With r2SCAN meta-GGA, we obtain for a Ga atom (bonded to 4 O; 3.23 Å from the defect) at an O vacancy holding one H (charge +1; as H on metal; the missing O was bonded to 2 In and 1 Ga; nearest metals Ga at 1.9 Å, In at 2.1 Å, In at 2.5 Å, Ga at 3.3 Å and In at 3.7 Å) in a-InGaZnO4 at a low density of 4.75 g/cm³ (remark: not checked against measurements; a learned potential made the glass; without the cell's charged background, about 0.2 eV higher per unit of positive charge; with the core hole its sign may differ) an initial-state chemical shift of the Ga 1s binding energy from its mean in the defect-free film of -0.04 eV and an initial-state chemical shift of the Ga 1s XPS binding energy from the same atom's defect-free value of 0.14 eV.